First-principles data

[DFT (r2SCAN)] orthorhombic Na5MoNO4 in Cmcm, C_N defect, 1 out of 4 (remark: doubtful: differences from other cells or methods may come from unequal k-meshes, smearings or other settings): largest atomic spin magnetic moment = 0.379 μB
[DFT (PBEsol)] tetragonal CrBr2 (chromium bromide) in P42/mnm, (001)-oriented surface, 7.5 Å thick layer: largest atomic spin magnetic moment = 3.700 μB, magnetocrystalline anisotropy energy (MAE, easy axis positive) = 0.010 meV per atom, MCA energy per film area (positive: easy axis, negative: easy plane) = 0.046 mJ/m², orbital moment m_orb of the most strongly magnetic element = 0.009 μB